L12 MnPt₃, FM state; LDA; formation energy from the elements: -0.24 eV/atom
post-perovskite MgGeO₃; SevenNet-l3i5+D3(BJ) (machine-learned potential); formation energy from the elements: -2.11 eV/atom [observed: MgGeO3 (phase not stated): formation enthalpy = -1208.3 kJ/mol (298 K)]
Mg₃Pd₅ in Pbam; PET-OMat-S (machine-learned potential); formation energy from the elements: -0.64 eV/atom
GaIn₂AsSb₂ in C2, C2 chemical order, 56% hetero-pairs; PET-MAD-S 1.6 (machine-learned potential); formation energy from the elements: -0.02 eV/atom
MoSeS in P6̄m2; LDA (remark: doubtful: it includes the strain energy of another functional's geometry); formation energy from the elements: -0.90 eV/atom
CaTi2GeO6 in Fm-3m; PBEsol; formation energy from the elements: -2.66 eV/atom
Hf2ZrVO8 in Pmm2; WC (remark: doubtful: it includes the strain energy of another functional's geometry); formation energy from the elements: -3.16 eV/atom
In₂NP in R3m; SCAN (remark: doubtful: it includes the strain energy of another functional's geometry); formation energy from the elements: -0.02 eV/atom
MoWTe₄, 2D slab; PBEsol; formation energy from the elements: -0.16 eV/atom
CdMg3STe3 in Pmm2; PBE; formation energy from the elements: -0.87 eV/atom
AlTiBi₂O₆ in P4/mmm; rSCAN (remark: doubtful: it includes the strain energy of another functional's geometry); formation energy from the elements: -2.21 eV/atom
Co₂Sc₂N₃Cl₃ in P6̄m2; PBE (remark: not the ground state); formation energy from the elements: -0.57 eV/atom
C1b PtMnSb; PET-OMat-S (machine-learned potential); formation energy from the elements: -0.38 eV/atom
GaInPtLi in F4̄3m; PBEsol; formation energy from the elements: -0.55 eV/atom
BiPF₁₀ in P1̄; PBE+D3 (remark: doubtful: it includes the strain energy of another functional's geometry); formation energy from the elements: -2.13 eV/atom
SbSn₂ in P2; PET-MAD-S 1.6 (machine-learned potential); formation energy from the elements: 0.14 eV/atom